Computed values

We ran HSE06 on r2SCAN geometries on Sn-substituted AlN (P63mc, Al-site dopant fraction 6.25%, dopant concentration 3.0×10²¹ cm⁻³) (non-SOC calculation, ordered array of neutral impurities, host at its undoped r2SCAN lattice constants) (remark: not checked against measurements) and found that its mean energy of the minority-spin Sn p level in the conduction band (above the valence band edge) is 6.48 eV, its bottom of the minority-spin Sn p level in the conduction band (above the valence band edge) is 6.07 eV, its top of the minority-spin Sn p level in the conduction band (above the valence band edge) is 6.66 eV, its filling of the minority-spin Sn p level in the conduction band is 0.0 % and its share on Sn of the minority-spin Sn p level in the conduction band is 27 %.